crystal & space group & functional & V/N [Å^3/atom] \\
\hline
CoAg7 & Fmmm & PBEsol & 16 \\
Zr6ON & P312 & r2SCAN & 18 \\